First-principles data

* molybdenum mononitride (Pnma, no. 62), one Br atom captured by the Mo monovacancy: PBEsol on rescaled r2SCAN geometries (remark: not checked against measurements; the small cell strains the interstitial, raising its energy; the small cell strains the trapped impurity, raising its energy) log₁₀ cv for 50% Br trapping at 100 °C (cv in vacancies per host atom) -35.6, log₁₀ cv for 50% Br trapping at 400 °C (cv in vacancies per host atom) -19.9, log₁₀ cv for 50% Br trapping at 800 °C (cv in vacancies per host atom) -12.6
* Ni (Fm-3m), Br trapped at a vacancy, ferromagnetic: PBEsol on rescaled RPBE geometries (remark: not checked against measurements; the small cell strains the interstitial, raising its energy) log₁₀ cv for 50% Br trapping at 100 °C (cv in vacancies per host atom) -75.6, log₁₀ cv for 50% Br trapping at 400 °C (cv in vacancies per host atom) -42.1, log₁₀ cv for 50% Br trapping at 800 °C (cv in vacancies per host atom) -26.5